Calculated properties

the Σ41 (540)[001] symmetric tilt grain boundary in CsCl-type IrAl / r2SCAN (remark: not checked against measurements; a lower structure may exist; may depend on the cell's size) / reversible work of separation into plain, relaxed crystal faces: 3.02 J m⁻²
Σ27 (115)[1-10] symmetric tilt grain boundary in bcc Ta / r2SCAN (remark: not checked against measurements; may depend on the cell's size) / reversible work of separation into plain, relaxed crystal faces: 4.29 J m⁻²